[r2SCAN+rVV10] H-terminated diamond(100)-(2×1), one H per dimer atom, at an adsorbed HF density of 2.0 per nm², surface area of 1.01 nm² per cell (remark: a rebuilt layer, which a real surface needn't reach; from a provisional projection): ICOHP_avg,before of retained C–C back bonds for surface C that ends up bonded to 1 added F = -10.07 eV, mean ICOHP per intact C–C back bond in the modified surface, surface C carrying 1 added F = -10.39 eV